First-principles data

Z-phase NbCrN, -2% strain applied along the [001] axis by LDA -> density of states within about 0.2 eV of the Fermi level 0.390 states/eV per atom, energy relative to the unstrained cell 7.683 meV/atom, uniaxial stress, positive in tension -11.33 GPa
Hf2Zr2GeSi (space group C2) by r2SCAN+D3(BJ)-ATM -> formation energy -0.81 eV/atom
PtIn2 (space group Fm-3m), +4.5% shear deformation between [110] and [001] by HSEsol -> density of states within about 0.2 eV of the Fermi level 0.324 states/eV per atom, mean Fermi velocity 13.23 10⁵ m/s, energy relative to the unstrained cell 6.259 meV/atom, shear stress 1.853 GPa
SrGeSO6 (space group P312) by PBEsol -> mean electron effective mass 0.50 m_e
BaSbAs (space group P3m1) by SevenNet-l3i5 (machine-learned potential) (remark: doubtful) -> volume 33.5 Å³/atom
SrNa2SiTe4 (space group I-42m) by HSE06 -> calculated smallest direct gap 1.853 eV, hole mass (harmonic mean over directions) 0.681 m_e
Ca2TeCl2 (space group P-3m1) by r2SCAN -> volume 28.2 Å³/atom
strontium aluminum niobate (space group I4/m), -1.2% strain applied along the [110] axis by r2SCAN (remark: doubtful) -> energy relative to the unstrained cell 1.428 meV/atom, uniaxial stress, positive in tension -3.289 GPa
LiNbRhGa (space group F-43m) by PBEsol -> formation energy -0.53 eV/atom
TaTiWMo (space group P4mm) by r2SCAN -> calculated band gap 0.00 eV
Pt3CuAl2 (space group P3m1), under biaxial strain of +3.6% in the (0001) plane by r2SCAN (remark: without LO-TO splitting) -> highest zone-center phonon frequency 393 cm-1
NaLaSe2 (space group R-3m) by LDA -> mean electron effective mass 0.55 m_e
Cs2Rb3H5 (space group C2/m) by r2SCAN -> mean distance from the Rb site to its first shell of neighbours 2.919 Å
GaAl2SbAs2 (space group Imm2) by PBEsol (remark: doubtful) -> hole mass (harmonic mean over directions) 0.167 m_e
CrSnO2 (space group P63/mmc) by PBEsol+SOC -> net magnetic moment 0.74 μB/atom
Sr2SSe (space group P4/mmm) by PBEsol (remark: without LO-TO splitting) -> highest zone-center phonon frequency 180 cm-1
InGa3PAs3 (space group Pmm2) by HISS -> volume 23.1 Å³/atom
SrCaNBr (space group R-3m) by r2SCAN -> lowest optical phonon at the zone centre (negative if imaginary) 52.28 cm⁻¹, mean electronic relative permittivity 4.574, long-wavelength refractive index (mean over directions) 2.139, birefringence (extraordinary less ordinary index) -0.045
Zr3TaC4 (space group Cmmm) by optB88-vdW -> density of states within about 0.2 eV of the Fermi level 0.224 states/eV per atom
PtNi2Si4 (space group R-3m) by GFN1-xTB (tight binding) -> bulk modulus 85 GPa
ZrMoRu (space group I4mm) by PET-OMat-S (machine-learned potential) -> shear modulus (Hill average) 51.07 GPa, Young's modulus (Hill average) 139.9 GPa, elastic constant C11 226.2 GPa, elastic constant C12 180.3 GPa, elastic constant C13 145.9 GPa, elastic constant C33 223.9 GPa
Ti2Sn2Te3SSe4 (space group P1) by PBEsol0 -> calculated smallest direct gap 1.765 eV
Ag2BiAsO6 (space group C2) by SCAN (remark: doubtful: it includes the strain energy of another functional's geometry) -> formation energy -0.81 eV/atom
Fr2TiCl6 (space group Fm-3m) by PBEsol -> mean electronic relative permittivity 3.304, long-wavelength refractive index (mean over directions) 1.818, birefringence (extraordinary less ordinary index) 0.000